DFT results

formula, system, functional, remark, standard ΔG at 25 °C [kJ/mol]
"aqueous conversion of [Sc(C6H5O7)(H2O)4] (distorted pentagonal bipyramidal, singlet, ligand bound by 1 alcohol O and 2 carboxyl O, protonated at carboxyl O) to [Sc(C6H5O7)(H2O)3] (octahedral, singlet, ligand bound by 1 alcohol O and 2 carboxyl O, protonated at carboxyl O)", "balanced by liquid water; ligand, in any protonation state: citrate", LC-ωPBE-D3(BJ)/SMD//B3LYP-D4 with no outer waters, not checked against measurements, -5.9